Calculations on an isolated Ti atom on suspended defect-free single-layer 2H-MoS2, strained 6% biaxially in tension with HSE06+rVV10 on r2SCAN+rVV10 geometries (remark: not checked against measurements; may not be converged; the highest hop lies on one face, not in the crossing) yield an activation energy for penetration of the sheet from its lowest-energy site of 1.92 eV.

Calculations on a nearest-neighbor Al_Zn–V_In pair in IGZO (P2/m) (Ga and Zn ordered in rows, charge -1, spin 1/2, on the In site with 6 O at a mean 2.19 Å, about Cs symmetry, nucleus: Ga with 5 O at 1.87 to 2.17 Å, 3.7 Å from the atom with the most spin, mean of 2 alike) with r2SCAN on HSE06 geometries yield an e²qQ/h for ⁶⁹Ga of 8.80 MHz and an atomic spin population (Voronoi partitioning) of -0.001 electrons.

With transition-state theory with Eckart tunneling on ωB97M-V//ωB97X-D3(BJ), we obtain for the gas-phase reaction RuO4 + Si(OH)(NH2)3 → RuO3(OSi(NH2)3)(OH) (second reactant: a molecular model of a silanol on nitride; surface modeled: silicon nitride) (remark: not checked against measurements) a log10 k at 100 °C (high-pressure limit, k in cm³ molecule⁻¹ s⁻¹) of -31.3, a log10 k at 200 °C (high-pressure limit, k in cm³ molecule⁻¹ s⁻¹) of -27.9, a log10 k at 300 °C (high-pressure limit, k in cm³ molecule⁻¹ s⁻¹) of -25.7 and a log10 k at 400 °C (high-pressure limit, k in cm³ molecule⁻¹ s⁻¹) of -24.1.

With PBE0-D3(BJ), we obtain for the gas-phase reaction [ZnCl(OH)]2 → 2 ZnCl(OH) (remark: not checked against measurements) a dissociation enthalpy at 298 K of 165.3 kJ/mol and a reaction entropy ΔSr (298 K, 1 bar) of 166 J/(mol K).